DFT results

1. bare wurtzite ZnO(10-10), surface Zn atom (bonded to 3 O, and to O of the adsorbate; 0.1 Å above the adsorbate-free surface's top heavy atom) beside intact adsorbed HCOOH, coverage 0.75 per nm²: HSE06 ΔSCF on r²SCAN+rVV10 geometries (remark: at best metastable, as a reacted form is lower) core-level Zn 2p3/2 binding-energy shift (relative to the substrate's own line) 0.08 eV
2. (0001)-oriented AlN with three-quarters of a monolayer of fluorine atoms, referenced to the topmost aluminum layer, Zn atom (in C2H5Zn; bonded to C, and to 3 F of the surface) of reacted ZnEt2 (split into C2H5Zn (on F) and C2H5 (on Al)), coverage 1.00 per nm²: PBEsol ΔSCF on r²SCAN+rVV10 geometries (remark: not checked against measurements; the slab has an unscreened polarization field; other products may be lower) core-level Zn 2p3/2 binding-energy shift (relative to Zn bonded to 2 C in gaseous ZnEt2) -0.54 eV